First-principles data

crystal & space group & system & method & remark & S at carrier concentration 1e+18 cm⁻³ and T = 900 K [uV/K] & S at carrier concentration 1e+19 cm⁻³ and T = 900 K [uV/K] & S at carrier concentration 1e+20 cm⁻³ and T = 900 K [uV/K] \\
\hline
La3Si3Cl2 & C2/m & hole transport & r²SCAN+SOC & The undoped crystal's own electrons and holes change the coefficient by 10 μV/K or more up to 10²¹ per cm³ at 300 K, up to 10²¹ at 600 K and up to 10²¹ at 900 K, and the second set's often at heavier doping and lower temperature too. Those values, of which some even have their sign reversed, hang on the overlap, and on giving electrons and holes the same relaxation time. r2SCAN can close a real gap. HSE06 gives these bands no gap & -26 & -26 & -27 \\